{"formula": "thallium lead hafnium sulfide (Tl2PbHfS4)", "sg": "C2/c", "xc": "r2SCAN+rVV10", "elastic constant (C11) [GPa]": 82.3, "elastic constant (C12) [GPa]": 25.9, "elastic constant (C13) [GPa]": 35.2, "elastic constant (C22) [GPa]": 91.4, "elastic constant (C23) [GPa]": 38.1, "elastic constant (C33) [GPa]": 71.5}